First-principles data

Formula  Space group  System  Theory  Remark  Result  experiment
LiOsAlH₆  #146  -  DFT-HSE06  -  cell volume per atom 9 Å3/atom  -
Sc₂TaC₂N  #164  -  DFT-r2SCAN  -  crystal density 7.37 g/cm3; E_hull (compound itself excluded from the hull) 13 meV per atom; cohesion energy 7.25 eV atom⁻¹; N(E_F) 0.11 per eV per atom  -
InTaO₂F₂  #123  -  HSE06, of the electrons alone, at long wavelengths  -  birefringence magnitude 0.295; refractive index n 1.968  -
wurtzite ZnSe(112̄0)  #186  -  r²SCAN+rVV10  -  surface energy per unit area 0.5 J/m2  ZnSe (F-43m): surface energy = 0.6 J/m² ((110) face, fracture energy, fracture experiments)
La₂AsCl₂  #166  -  DFT (LDA)  -  shear modulus 16 GPa; tensile modulus 41 GPa  -
CaPbSe₂  #123  -  r²SCAN+rVV10  -  heat of formation -1.5 eV atom⁻¹  -
Mg₂IrTcO₆  #14  temperature: 300  DFT-r2SCAN  without scattering by electrons or spins; metallic, and in good metals electrons carry most of the heat; the lattice part leaves out scattering by electrons, so may be too high  phonon thermal conductivity κ_ph in the direction where it is highest, from the Boltzmann equation with r2SCAN at 300 K 4.47 W/m·K; mean κ_lat at 300 K with no phonon–isotope scattering (r2SCAN phonon BTE) 3.88 W/m·K; r2SCAN-BTE κ_l ∥ a at 300 K 3.00 W/m·K; BTE-calculated b-direction phonon thermal conductivity κ_ph at 300 K in r2SCAN 4.14 W/m·K; r2SCAN BTE lattice thermal conductivity along c at 300 K 4.08 W/m·K  -
ScMgAl₂  #156  -  r²SCAN+rVV10  -  crystal density 2.70 g/cm3; E_hull (compound itself excluded from the hull) 121 meV per atom; cohesion energy 3.66 eV atom⁻¹; N(E_F) 0.58 per eV per atom  -